Simulation summary

CO<sub>2</sub>* on CsCl-structured RuSi(110), Ru/Si-terminated, precovered with 12.3 O nm⁻² (surface cell area 0.97 nm²) was studied in rev-vdW-DF2 (remark: the surface itself rearranges; the layer has a lower arrangement that the search missed; the search may have missed a lower arrangement of the layer; may include a further rebuilding of the surface), where its d_O–C of the adsorbed species equals 1.17 Å.
Within r2SCAN, an In atom (bonded to 6 O; 3.70 Å from the defect) at an O vacancy holding one H (charge +1; as H on metal; the missing O was bonded to 3 In and 1 Ga; nearest metals In at 2.1 Å, Ga at 2.2 Å, In at 2.2 Å, In at 2.5 Å and In at 3.4 Å) in amorphous InGaO_x (In/Ga = 3/1) (remark: not checked against measurements; a learned potential made the glass; without the cell's charged background, about 0.2 eV higher per unit of positive charge; with the core hole its sign may differ) is found to have an initial-state chemical shift of the In 1s binding energy from its mean in the defect-free film of 0.25 eV and an initial-state indium 1s core-electron binding energy minus that of the same atom without the defect of 0.22 eV.
An In atom (bonded to 5 O; to 6 O without the defect; 3.54 Å from the defect) at an O vacancy with one H 2.8 Å away (charge -1; as H on metal; the missing O was bonded to 3 In; the metals nearest to the vacant site are In at 1.9 Å, In at 2.0 Å, In at 2.5 Å, In at 3.1 Å and In at 3.2 Å) in amorphous In-Ga-Zn oxide (In:Ga:Zn = 4:2:3) was studied in HSE06 on r²SCAN geometries (remark: such values missed their lab check, which had only other elements; a learned potential made the glass; metals trap two of the electrons, and in HSE06 such forms are almost never as stable as charge +1), where its QCC C_Q for In-115 equals 290 MHz.
Within LAK on r²SCAN geometries, an O atom (bonded to 3 In and 1 Zn; 3.43 Å from the defect) at an O vacancy holding two H (charge 0; as two H on metals; the missing O was bonded to 1 In, 1 Ga and 1 Zn; nearest metals Ga at 1.7 Å, Zn at 2.0 Å, In at 2.6 Å, Zn at 3.0 Å and In at 3.6 Å) in low-density a-InGaZnO<sub>4</sub> model with ρ = 5.24 g·cm⁻³ (remark: such values missed their lab check; a learned potential made the glass; includes a lasting rearrangement of the glass) is found to have an oxygen-17 quadrupolar coupling C_Q of 3.06 MHz.
Within RPBE//r²SCAN+rVV10, the reaction Sr* + CO(g) → Sr(CO)* at a top Sr atom (originally bonded to 7 F) on SrF<sub>2</sub>(111) (1.29 nm² surface cell) (remark: not checked against measurements) is found to have a reaction energy ΔE for taking up the ligand of -0.03 eV.
A surface Ga atom (bonded to 4 O; 0.1 Å below the adsorbate-free surface's top heavy atom; one of 2 alike) beside reacted B2H6 (split into B2H5 (on O) and H (on Ga)) on bare (010) β-Ga<sub>2</sub>O<sub>3</sub> (adsorption density 0.73 nm⁻²) was studied in r²SCAN ΔSCF on r²SCAN+rVV10 geometries (remark: its lab check passed, but had no case like this; the surface is metastable, as it has a lower form; other products may be lower), where its Ga 2p3/2 CLS relative to the substrate component equals 0.12 eV, its initial-state term of ΔE<sub>B</sub>(Ga 2p3/2) relative to the substrate line equals 0.07 eV and its final-state (screening) contribution to the Ga 2p3/2 binding energy shift from the substrate line equals 0.05 eV.
Within transition-state theory with Eckart tunneling on ωB97M-V//ωB97X-D3(BJ), the formation of SiH(CH<sub>2</sub>)(CH<sub>3</sub>)<sub>2</sub> and NH<sub>3</sub> from SiH(CH<sub>3</sub>)<sub>3</sub> and NH<sub>2</sub> via gas-phase abstraction is found to have a decadic logarithm of the reaction rate constant in cm³ per molecule per second at 100 °C in the high-pressure limit of -16.9, a decadic logarithm of the reaction rate constant in cm³ per molecule per second at 200 °C in the high-pressure limit of -16.2, a decadic logarithm of the reaction rate constant in cm³ per molecule per second at 300 °C in the high-pressure limit of -15.7 and a decadic logarithm of the reaction rate constant in cm³ per molecule per second at 400 °C in the high-pressure limit of -15.2.
Within LAK on r²SCAN geometries, an O atom (neighbours Ga at 1.81 Å (which has 4 O), Zn at 1.90 Å (4 O), Zn at 1.90 Å (4 O); 3.13 Å from the defect) at an O vacancy (charge +2; the missing O was bonded to 2 Ga and 2 Zn; nearest metals Ga at 2.1 Å, Zn at 2.2 Å, Ga at 2.4 Å, Ga at 3.5 Å and Zn at 3.5 Å) in amorphous GaZnO_x (Ga/Zn = 2/1) (remark: such values missed their lab check; a learned potential made the glass; includes a lasting rearrangement of the glass) is found to have an oxygen-17 quadrupolar coupling C_Q of 3.62 MHz and a η (EFG) of 0.53.
The reaction Ga-O-H* + SiH(NMe2)3 → Ga-O-SiH(NMe2)2* + HNMe2 (next cycle's ligand exchange; following O-H* + GaMe3 → O-GaMe2* + CH4 and then O-GaMe2* + H2O → O-GaMe(OH)* + CH4 and then O-GaMe(OH)* + H2O → O-Ga(OH)2* + CH4; the grafted Ga is bonded to one O and one OH of the surface) on hydroxylated α-cristobalite SiO<sub>2</sub>(101) (single silanols, 4.9 OH/nm²) (1.63 nm² supercell) was studied in HSE06-D3(BJ)//r²SCAN+rVV10 with a ωB97M-V cluster correction (remark: not checked against measurements; includes a rearrangement of the surface; the starting surface has a lower form), where its adsorption energy E<sub>ads</sub> of the reactant (negative = exothermic) equals -1.31 eV.
[Hf(H<sub>2</sub>P<sub>2</sub>O<sub>7</sub>)(OH)<sub>2</sub>(H<sub>2</sub>O)<sub>4</sub>] in water (capped trigonal prismatic, singlet, ligand bound by 1 phosphoryl O, protonated at phosphoryl O ×2; ligand, in any protonation state: pyrophosphate) was studied in B3LYP-D4/C-PCM with no outer waters, where its oxygen–hydrogen bond length for the most positive hydrogen equals 0.972 Å, its vibrational zero-point energy equals 467.3 kJ mol⁻¹ and its ligancy of Hf equals 7.
Within HSE06, Sr on La's site next to interstitial H in hexagonal La2O3 (P-3m1) (in its lowest form at each charge) (remark: the pair may not be bound; not checked against measurements) is found to have a (0/-2) charge transition level above the VBM at -1.5% hydrostatic volume change of 3.521 eV, a (0/-2) charge transition level above the VBM at +1.5% hydrostatic volume change of 3.505 eV, a thermodynamic transition level ε(0/-2) relative to the valence band maximum under -2% biaxial strain in the (001) plane of 3.516 eV, a thermodynamic transition level ε(0/-2) relative to the valence band maximum under +2% biaxial strain in the (001) plane of 3.408 eV, a defect level E(0/-2) − E<sub>v</sub> in the most stable orientation, uniaxially stressed along [100] to -1% strain of 3.487 eV and a defect level E(0/-2) − E<sub>v</sub> in the most stable orientation, uniaxially stressed along [100] to +1% strain of 3.506 eV.
Within r²SCAN with HSE06 band edges, interstitial Au in ZrSiO4 (I41/amd) (in the growth that favours it most, with chemical potentials relative to the elements of 0 eV for Au) (remark: a lower state may be missing; the guest may have taken a host atom's site; not checked against measurements) is found to have an E<sub>f</sub>(q = -1, E<sub>F</sub> = E<sub>VBM</sub>) of 11.78 eV.